a-InGaZnO (In:Ga:Zn = 2:2:1), O atom (neighbours Ga at 1.86 Å (which has 5 O), Ga at 1.88 Å (4 O), Zn at 2.13 Å (5 O)), pristine structure from quench run 2, 1 eV line broadening, absolute energy scale set by the measured peak of ZnO; LAK with a full core hole on r2SCAN geometries (remark: not checked against measurements; a learned potential made the glass); X-ray absorption cross-section σ at O K-edge peak 1 of 4: 0.84 Mb; cross section at the 2nd of 4 maxima in the O K-edge NEXAFS: 1.14 Mb; photoabsorption cross-section σ at the 3rd of 4 O K-edge peaks: 0.86 Mb; cross section at the 4th of 4 maxima in the O K-edge XANES: 0.38 Mb